DFT results

r²SCAN run on orthorhombic Be₂Nb₃Si₂ (Immm, #71) finished: net spin moment = 0.00 μ_B/atom
r2SCAN+rVV10 run on BiRhTe (P213) finished: net spin moment = 0.00 μ_B/atom